Computed values

CaBi2O6 in P-31m, #162, ε_biax = -1% in the (0001) plane / DFT-HSE06 / out-of-plane strain ε⊥ for the (0001) orientation: 1.113 %
CdZnSeTe in P3m1, -1.5% biaxial strain in the (0001) plane / DFT-HSE06 / out-of-plane strain ε⊥ for the (0001) orientation: 1.000 %
GeSc2STe3 in R3m, #160, ε_biax = +0.5% in the (0001) plane / r2SCAN+rVV10 / out-of-plane strain ε⊥ for the (0001) orientation: -0.286 %
LaY2NC2 in P-3m1, #164, ε_biax = +1% in the (0001) plane / DFT-r2SCAN / out-of-plane strain ε⊥ for the (0001) orientation: -0.657 %
rhombohedral LaFeO3, ε_biax = +2.4% in the (0001) plane / DFT-r2SCAN / out-of-plane strain ε⊥ for the (0001) orientation: -1.621 %
VFeF6 in R-3, #148, ε_biax = -2% in the (0001) plane / DFT-PBEsol / out-of-plane strain ε⊥ for the (0001) orientation: 0.604 %
HfZrNbTe6 in P3m1, +1.6% biaxial strain in the (0001) plane / r2SCAN+rVV10 / out-of-plane strain ε⊥ for the (0001) orientation: -0.983 %
YSc2In2N5 in R-3m, #166, ε_biax = -0.75% in the (0001) plane / DFT-r2SCAN / out-of-plane strain ε⊥ for the (0001) orientation: 0.395 %
SnGeSiO6 in P312, #149, ε_biax = -3% in the (0001) plane / DFT-r2SCAN / out-of-plane strain ε⊥ for the (0001) orientation: 2.453 %
In3AlAs4 in P3m1, +0.75% biaxial strain in the (0001) plane / DFT-HSE06 / out-of-plane strain ε⊥ for the (0001) orientation: -0.370 %
B5Bi2As2Sb in R3m, #160, ε_biax = +2% in the (0001) plane / DFT-r2SCAN / out-of-plane strain ε⊥ for the (0001) orientation: -0.500 %
NaIrTe2 in P6_3/mmc, #194, ε_biax = -0.75% in the (0001) plane / DFT-HSE06 / out-of-plane strain ε⊥ for the (0001) orientation: 0.663 %